Calculated properties

RuAgRh2 [P3m1] (with the lattice vectors of RuAgCu2) was studied in vdW-DF2, where its theoretical band gap equals 0.00 eV.
WSi3C4 [P3m1] was studied in GFN1-xTB (tight binding), where its volume equals 11.9 Å³ per atom.
Within LDA, TiWN [P3m1] is found to have a resistivity times mean free path, ρλ (in the basal plane) of 10.47 10⁻¹⁶ Ω m² and a resistivity times mean free path, ρλ (along c) of 9.461 10⁻¹⁶ Ω m².
Within PW91, WMoSi [R3m] is found to have a volume of 15.2 Å³ per atom.
Within PBEsol on HSE06 bands + spin-orbit coupling, antifluorite Na2S ((001) in-plane biaxial strain of +2%) is found to have an electron mobility at 300 K (mean over directions) of 77.62 cm²/(V s), an electron mobility at 300 K (in the strained plane, on average) of 77.71 cm²/(V s) and an electron mobility at 300 K (normal to the strained plane) of 77.44 cm²/(V s).
Within GGA-PBEsol, cubic YSn3 is found to have a bulk modulus of 65 GPa.
Within GGA-PBEsol, Ba4Te3Se [Pm-3m] is found to have a shear modulus (Hill average) of 18.79 GPa, a Young's modulus (Hill average) of 47.54 GPa, a highest zone-centre vibration of the computed cell of 113.3 cm⁻¹, an energy of mixing from BaSe and BaTe in the Fm-3m structure of 24.92 meV/atom, a Poisson's ratio (Hill average) of 0.265 and a longitudinal speed of sound in a polycrystal of 3.358 km/s.
Ti3AlGe [Pm-3m] was studied in GGA-PBE, where its density of states within about 0.2 eV of the Fermi level equals 0.962 states/eV per atom, its shear modulus (Hill average) equals 35.74 GPa, its Young's modulus (Hill average) equals 94.72 GPa, its elastic constant C11 equals 251.9 GPa, its elastic constant C12 equals 9.43 GPa and its elastic constant C44 equals 10.57 GPa.